Simulation summary

Q: What does r2SCAN+rVV10 give for the band of the Hf-Cl stretch of Cl bonded to Hf (the higher in wavenumber of 2 such; one mode per cell) at the reacting site after the step O-HfCl3* + MeOH → O-HfCl2(OMe)* + HCl (earlier: HfCl4 binds at O-H and loses Cl as HCl) on alpha-cristobalite SiO2 (101) surface carrying 4.9 × 10¹⁴ single silanols/cm² (slab model with a cell area of 1.6 nm²) (remark: not checked against measurements; the product may have lower forms; less sure, as it couples to atoms that were held)?
A: The infrared band strength per cell for out-of-plane polarisation is 32 km/mol.